{"formula": "SrTe₃", "sg": "P4̄2₁m, tetragonal", "case": "pressure: 0.5 GPa", "xc": "DFT (LDA)", "V/N [Å^3/atom]": 30.1}
{"formula": "In₅Ga₃Te₄Se₄", "sg": "P3m1, trigonal", "case": "pressure: 2 GPa", "xc": "r²SCAN+D3(BJ)", "theoretical direct gap E_g,dir [eV]": 0.366}
{"formula": "HgZn2S2Se", "sg": "P3m1", "xc": "DFT-PBEsol", "a-axis lattice constant [angstrom]": 3.938, "cell length c [angstrom]": 9.908, "ρ [g/cc]": 5.922, "⟨d_NN⟩ [angstrom]": 2.387}
{"formula": "scheelite-type calcium molybdate", "sg": "I4₁/a, tetragonal", "case": "+4.5% shear, axes [110] and [001]", "xc": "DFT-PBEsol", "electron effective mass [m₀]": 2.70}
{"formula": "Cr₂Mn₃Al", "sg": "P4/mmm, tetragonal", "case": "under biaxial strain of +0.75% in the (100) plane", "xc": "MACE-MPA-0 (machine-learned potential)", "V/N [Å^3/atom]": 11.9}
{"formula": "ZrPt₂Ni", "sg": "I4/mmm, tetragonal", "xc": "DFT-HSE06", "Θ_D (elastic) [K]": 341.0}
{"formula": "Mn₂GaAl", "sg": "P4/mmm, tetragonal", "xc": "DFT-r2SCAN", "magnetic moment [Bohr magnetons per atom]": 1.65}
{"formula": "In₄Ga₂AlAs₇", "sg": "C2, monoclinic", "case": "under biaxial strain of -1.6% in the (001) plane", "xc": "DFT-HSE06", "V/N [Å^3/atom]": 25.4}